DFT results

At the mBEEF level, SnTi2PbO6 (Amm2) (remark: doubtful) shows a m_e* of 1.47 mₑ.
At the HSE level, MgCd4Te5 (I-4) shows a m_e* of 0.12 mₑ.
According to N12, Ba2CaTe3 (P-3m1) has a m_e* of 0.36 mₑ.
At the GGA-PBEsol level, Cd4ZnSeTe4 (Imm2) shows a m_e* of 0.06 mₑ.